First-principles data

Compound, Symmetry, Case, Method, Remark, Result, lab value
ZrSn3Se8, P-3m1, "two-dimensional structure, 1-layer", PET-OMat-S+D3(BJ) (machine-learned potential), -, formation energy per atom -0.48 eV atom⁻¹, -
Hf3ZrS8, P2/m, "sheet, 1 layer", rev-vdW-DF2, -, "theoretical direct gap E_g,dir 1.189 eV", -
SrF2, -, "(110)-cut slab, ~8 Å thick, outermost Sr replaced by Ca", GGA-PBEsol, -, avg. NN distance r_NN 2.317 angstrom; vertical height h between the lowest and highest atoms 5.881 angstrom; shortest interatomic distance between a substituted site and the remainder of the film 2.224 angstrom, -
TaAsO5, Pnma, "neutral arsenic antisite on the tantalum site, 28-atom host supercell", DFT-LDA, -, theoretical widest band gap in the vicinity of the Fermi level 1.500 eV; theoretical highest occupied to lowest unoccupied eigenvalue gap 1.500 eV, -
zinc-blende AlAs, F-43m, "(110) surface, 8.0 Å film", GGA-PBE, -, electron affinity χ 4.20 eV, "AlAs (zincblende, F-43m): electron affinity 3.5 eV (298 K)"
Pt3Ni5Si8, Cm, "neutral nickel-site vacancy (site 4 of 4), 32-atom host supercell", r²SCAN, -, electronic density of states near the Fermi level (within about 0.4 eV) 0.280 states/eV per atom, -
Zr2GeSi3N8, Pm, -, GGA-PBEsol, doubtful, average electron effective mass 0.93 m_0, -
beta-Si3N4, P6_3/m, "(0001) surface plane, film 7.3 angstroms in thickness", HSE, -, theoretical band gap 3.21 eV, bulk Si3N4 (amorphous): band gap 5.0 eV (approximate value)
CuO, P42/mmc, "(101) surface, 10.2 Å film", GGA-PBE, -, surface energy σ 0.61 J m⁻², -
Ge5SiN8, I-4, "neutral interstitial copper, 28-atom host supercell, chemical potentials taken from the elemental phases", GGA-PBEsol, -, formation energy 5.70 eV, -
Pd, -, "(001) surface plane, film 17.4 angstroms in thickness", PET-MAD-S 1.6 (machine-learned potential), -, surface energy σ 1.74 J m⁻², "Pd (fcc, Fm-3m): mean surface energy 2.1 J/m²"
Ga2AlAs2Sb, Pmn21, "(100) surface, 4.1 Å film", DFT-LDA, -, ionization energy 5.29 eV, -
Si5C2Ge3, C2, "bismuth substituting for germanium (site 1 of 2), 1 out of 9", LAK, doubtful: it includes the strain energy of another functional's geometry, substitution energy 2.49 eV, -
rutile MgF2, -, "(001) surface plane, film 7.7 angstroms in thickness", PET-MAD-S 1.6 (machine-learned potential), -, surface energy σ 1.21 J m⁻², -
SiGe, Pmm2, "(010) surface plane, 21.8 Å thick hydrogen-passivated film", DFT-LDA, -, "theoretical direct gap E_g,dir 0.799 eV", -
TiNiSi2, Pmn2_1, "(100) surface plane, film 5.7 angstroms in thickness", GGA-PBEsol, -, vacuum work function 4.49 eV, -
GaAlN2, Pmc21, "(010) surface, 16.3 Å film", PBE0@PBE, -, ionization energy 7.11 eV, -
HfPdBi, I4mm, "(110) surface plane, film 11.9 angstroms in thickness", rev-vdW-DF2, -, electronic density of states near the Fermi level (within about 0.2 eV) 0.671 states/eV per atom, -
Ge2STe, Cm, "(010) surface, 4.0 Å film", revPBE, -, ionization energy 4.87 eV, -
tetragonal MoGe2, -, -, GGA-PBE, -, electronic density of states near the Fermi level (within about 0.4 eV) 0.270 states/eV per atom, -
TiSi, Cmmm, "(100) surface plane, film 9.0 angstroms in thickness", PET-OMAD-S (machine-learned potential), -, surface energy σ 1.66 J m⁻², -
B2 FeCo, -, "(110) surface plane, film 8.0 angstroms in thickness", EAM (force field), -, surface energy σ 1.75 J m⁻², -
Mg2Pb3SnS6, P3m1, "chlorine substituting for sulfur (site 2 of 6), 1 out of 18", SevenNet-0 (machine-learned potential), -, substitution energy -0.72 eV, -
trigonal Te, -, "(0001) surface plane, film 15.9 angstroms in thickness", GGA-PBEsol, -, avg. NN distance r_NN 2.848 angstrom; vertical distance between the film's topmost and bottommost nuclei 13.11 angstrom; minimum interatomic distance 2.771 angstrom, -